Calculated properties

## TiAu$_2$ in I4/mmm, tetragonal, (001) face, film thickness 12.7 Å
DFT (r2SCAN) results
remark: doubtful
work function: 5.08 eV

## CoPd$_2$Ni$_3$ in Amm2, orthorhombic
DFT (r2SCAN) results
density of states within about 0.2 eV of the Fermi level: 1.009 states/eV per atom
spin polarisation near the Fermi level: -69.36 %
largest spin moment on one atom: 2.171 μB

## AlBN$_2$ in R3m, rhombohedral, (11-20) face, film thickness 5.7 Å
SevenNet-0 (machine-learned potential) results
surface energy: 0.61 J/m²

## Ag$_2$PdO$_2$ in Immm, orthorhombic, (100) face, film thickness 9.2 Å
DFT (r2SCAN) results
mean distance to the nearest neighbour: 2.128 Å
distance between the film's outermost nuclei: 7.437 Å
shortest distance between two atoms: 1.991 Å

## CuAl2-type Zr$_2$Ni, neutral H interstitial defect, 24-site supercell
DFT-PBE results
density of states within about 0.4 eV of the Fermi level: 1.100 states/eV per atom

## HfSnS$_4$ in P3m1, trigonal, In at the Hf position, 1 out of 4
rev-vdW-DF2 results
theoretical widest gap near the Fermi level: 0.825 eV
theoretical gap between filled and empty levels: 0.000 eV

## CsTlClBr in P4mm, tetragonal, Cd at the Tl position, 1 out of 8
DFT-PBE results
lattice constant a: 4.834 Å
lattice constant c: 7.314 Å
mean distance from the doped site to its nearest neighbour: 2.694 Å
change in volume per atom: -0.838 %

## CrPtSe4, sheet
DFT (r2SCAN) results
work function: 5.96 eV

## TaNbC2 in P-6m2, (11-20) surface, 9.1 Å film
DFT-PBEsol results
work function: 3.98 eV

## GeSc$_2$Se$_2$Te$_2$ in Imm2, orthorhombic, (010) face, film thickness 8.7 Å
optB88-vdW results
surface energy: 0.41 J/m²

## ordered In$_{0.2}$Ga$_{0.4}$Al$_{0.4}$As in Cm, monoclinic, (010) face, film thickness 8.2 Å
DFT (LDA) results
surface energy: 0.80 J/m²

## MnFePdNi in Ama2, orthorhombic
PET-OMat-S (machine-learned potential) results
remark: without LO-TO splitting
top optical phonon: 264 cm⁻¹

## In$_5$AlN$_6$ in P31m, trigonal, (10-10) face, film thickness 10.4 Å
PW91 results
theoretical band gap: 0.66 eV

## In5GaN6 in P3m1, O substituting for N (site 6 of 6), 5.56% O
DFT-PBE results
lattice constant a: 3.529 Å
lattice constant c: 17.22 Å
mean distance from the doped site to its 4 nearest neighbours: 2.244 Å
change in volume per atom: 0.642 %

## ordered Sn$_{0.5}$Ge$_{0.5}$Se$_{0.5}$Te$_{0.25}$S$_{0.25}$ in Pm, monoclinic
rVV10 results
bulk modulus: 28 GPa

## MAX-phase Mo$_2$GaC, neutral missing Mo atom, 32-site supercell
DFT-PBEsol results
density of states within about 0.4 eV of the Fermi level: 0.537 states/eV per atom

## romarchite (SnO), sheet, 3-layer-thick film
r2SCAN+rVV10 results
cleavage energy: 0.53 J/m²

## Ga2NP in R3m, (11-20) surface, 7.0 Å film
optB88-vdW results
ionization potential: 5.52 eV

## Bi2P2S3 in C2/m
DFT (r2SCAN) results
theoretical band gap: 0.00 eV

## beta-Ge$_3$N$_4$, (0001) face, film thickness 7.7 Å
revPBE+D3(BJ) results
theoretical smallest direct gap: 0.844 eV

## In$_2$AlN$_2$P in Cm, monoclinic, neutral missing In atom (site 3 of 4), 36-site supercell
DFT (r2SCAN) results
mean outward shift of the defect site's first shell of neighbours: -0.166 Å
largest shift of a host atom: 1.051 Å

## rutile VO$_2$, Hf at the vanadium position, 1 out of 8
DFT-PBE results
lattice constant a: 4.615 Å
lattice constant c: 2.901 Å
mean distance from the doped site to its 6 nearest neighbours: 2.074 Å
change in volume per atom: 3.620 %

## alpha-quartz SiO2 in P3121, (0001) surface, 5.5 Å film
PBE+D3 results
remark: doubtful: it includes the strain energy of another functional's geometry
surface energy: 2.23 J/m²
observed: SiO2 (quartz, P3121): mean surface energy = 0.78 J/m² (powder)

## PtCoSi4 in R-3m, (11-20) surface, 7.7 Å film
DFT-PBEsol results
work function: 5.10 eV

## TiMoCu$_2$ in Pmn2$_1$, orthorhombic, (100) face, film thickness 8.8 Å
DFT (LDA) results
work function: 4.80 eV

## RuCoGeSi in P2$_1$, monoclinic, (100) face, film thickness 13.9 Å
DFT (r2SCAN) results
remark: doubtful: it includes the strain energy of another functional's geometry
surface energy: 2.21 J/m²

## LaNi$_2$Ge$_2$ in I4/mmm, tetragonal, (100) face, film thickness 8.3 Å
DFT-PBEsol results
remark: doubtful
density of states within about 0.2 eV of the Fermi level: 0.679 states/eV per atom

## SnSi$_2$Ge$_3$ in Imm2, orthorhombic, (010) face, slab thickness 12.1 Å, H-passivated
DFT (r2SCAN) results
ionization potential: 4.27 eV

## thiogallate-type CdAl$_2$Se$_4$, Au at the Cd position, 1 out of 5
DFT-PBEsol results
substitution energy: 2.02 eV

## Ti$_3$MoN$_2$ in Imm2, orthorhombic, (010) face, film thickness 4.2 Å
DFT-PBE results
theoretical band gap: 0.00 eV

## SnPtS$_2$Se$_2$ in P2/m, monoclinic, sheet, 2-layer-thick film
r2SCAN+D3(BJ) results
cleavage energy: 0.35 J/m²

## MnP-type IrSi, (001) face, film thickness 6.3 Å
DFT-PBEsol results
density of states within about 0.2 eV of the Fermi level: 0.440 states/eV per atom